Calculated properties

initially bare Si(100), with buckled dimers (p(2×2)), after adsorbing 6.8 H per nm², removal of one surface atom as SiH2(g), 1.18 nm² cell by RPBE//r2SCAN+rVV10 (remark: not checked against measurements; an upper bound) -> removal energy (at the easiest site found, with any ligands taken from the surface) 5.65 eV
4H-SiC(0001), with one H on each top Si atom, after adsorbing 6.1 HCl per nm², removal of one surface atom as SiHCl2(g), 0.98 nm² cell by RPBE//r2SCAN+rVV10 (remark: not checked against measurements; a rebuilt layer, which a real surface needn't reach; an upper bound; on the hexagonally stacked one of this polytype's two terraces) -> removal energy (at the easiest site found, with any ligands taken from the surface) 1.62 eV
otherwise bare anatase TiO$_{2}$(101) slab carrying 7.8 adsorbed HBr per nm², removal of one surface atom as H2O(g), 1.16 nm² cell by RPBE//r2SCAN+rVV10 (remark: not checked against measurements; a rebuilt layer, which a real surface needn't reach; an upper bound) -> removal energy (at the easiest site found, with any ligands taken from the surface) 0.53 eV
clean Al(100) surface after uptake of 9.4 Cl atoms/nm², removal of one surface atom as AlCl2(g), 1.27 nm² cell by rev-vdW-DF2//r2SCAN+rVV10 (remark: not checked against measurements; a rebuilt layer, which a real surface needn't reach; an upper bound) -> removal energy (at the easiest site found, with any ligands taken from the surface) 2.31 eV
AlN(10-10), with one OH on each top Al and one H on each top N, after adsorbing 4.3 HF per nm², removal of one surface atom as NH3(g), 0.93 nm² cell by r2SCAN+rVV10 (remark: not checked against measurements; a rebuilt layer, which a real surface needn't reach; an upper bound; the starting surface has a lower form) -> removal energy (at the easiest site found, with any ligands taken from the surface) 0.59 eV
Cl adsorbed on clean NiAl(110), coverage 17.3 nm⁻², removal of one surface atom as AlCl3(g), 0.92 nm² cell by rev-vdW-DF2//r2SCAN+rVV10 (remark: not checked against measurements; a rebuilt layer, which a real surface needn't reach; an upper bound; r2SCAN+rVV10's magnetism here may be an artefact) -> removal energy (at the easiest site found, with any ligands taken from the surface) 0.66 eV
clean Mo(110) surface after uptake of 1.2 Cl atoms/nm², removal of one surface atom as Mo(g), 0.84 nm² cell by r2SCAN+rVV10 (remark: not checked against measurements; an upper bound) -> removal energy (at the easiest site found, with any ligands taken from the surface) 7.25 eV
fluorinated α-Al$_{2}$O$_{3}$(0001) (15.3 bridging F nm⁻²) after exchange of 4.4 O nm⁻² for 2 F apiece, removal of one surface atom as AlF3(g), 1.37 nm² cell by RPBE//r2SCAN+rVV10 (remark: not checked against measurements; a rebuilt layer, which a real surface needn't reach; an upper bound) -> removal energy (at the easiest site found, with any ligands taken from the surface) 1.62 eV
hydroxylated monoclinic ZrO$_{2}$(-111) with 4.5×10¹⁴ bridging OH/cm², after adsorbing 6.0×10¹⁴ HF/cm², removal of one surface atom as ZrF4(g), 1.33 nm² cell by rev-vdW-DF2//r2SCAN+rVV10 (remark: not checked against measurements; a rebuilt layer, which a real surface needn't reach; an upper bound) -> removal energy (at the easiest site found, with any ligands taken from the surface) 4.98 eV
initially unpassivated, dimerized germanium (100) in the buckled p(2×2) structure, after taking up 3.1 HCl per nm² by adsorption, removal of one surface atom as GeCl2(g), 1.28 nm² cell by r2SCAN+rVV10 (remark: not checked against measurements; an upper bound) -> removal energy (at the easiest site found, with any ligands taken from the surface) 4.43 eV
initially bare Si0.5Ge0.5(100), with buckled dimers (p(2×2)), after adsorbing 6.5 HCl per nm², removal of one surface atom as GeCl4(g), 1.23 nm² cell by r2SCAN+rVV10 (remark: not checked against measurements; a rebuilt layer, which a real surface needn't reach; an upper bound; one random arrangement of the alloy) -> removal energy (at the easiest site found, with any ligands taken from the surface) 4.58 eV
GaN(0001) with every outermost Ga singly capped (OH:H$_{2}$O = 3:1), following OH → Cl ligand exchange at 2.9 nm⁻², removal of one surface atom as GaCl3(g), 1.05 nm² cell by RPBE//r2SCAN+rVV10 (remark: not checked against measurements; an upper bound; the polar slab has an unscreened field; the starting surface has a lower form) -> removal energy (at the easiest site found, with any ligands taken from the surface) 4.43 eV
hydroxylated β-Ga2O3(010), with 5.8 terminal OH and 5.8 bridging OH per nm², after replacing 11.6 OH per nm² by F, removal of one surface atom as GaF3(g), 1.37 nm² cell by rev-vdW-DF2//r2SCAN+rVV10 (remark: not checked against measurements; a rebuilt layer, which a real surface needn't reach; an upper bound) -> removal energy (at the easiest site found, with any ligands taken from the surface) 4.32 eV
initially bare Cu(111), after adsorbing 4.6 H per nm², removal of one surface atom as CuH(g), 0.66 nm² cell by rev-vdW-DF2//r2SCAN+rVV10 (remark: not checked against measurements; an upper bound) -> removal energy (at the easiest site found, with any ligands taken from the surface) 3.84 eV
fluorinated bixbyite In2O3(111), with 3.4 bridging F per nm², after adsorbing 2.3 HF per nm², removal of one surface atom as H2O(g), 1.78 nm² cell by rev-vdW-DF2//r2SCAN+rVV10 (remark: not checked against measurements; a rebuilt layer, which a real surface needn't reach; an upper bound) -> removal energy (at the easiest site found, with any ligands taken from the surface) 1.13 eV
Ir(111), with a quarter layer of O in fcc hollows (2×2), after adsorbing 11.8 Cl per nm², removal of one surface atom as IrCl2(g), 1.02 nm² cell by RPBE//r2SCAN+rVV10 (remark: not checked against measurements; a rebuilt layer, which a real surface needn't reach; an upper bound; its electronic state is in doubt; r2SCAN+rVV10's magnetism here may be an artefact) -> removal energy (at the easiest site found, with any ligands taken from the surface) 2.66 eV